Calculated properties

r²SCAN+SOC run on CaRbCsH4 [I4mm] finished: valence-band spin splitting = 28 meV, coefficient α of the SOC-induced valence-band spin splitting = 0.12 eV Å, spin splitting of the conduction band = 3 meV
r2SCAN run on Ca5Sn2N6 [C2/m] finished: elastic tensor component C46 = -4.0 GPa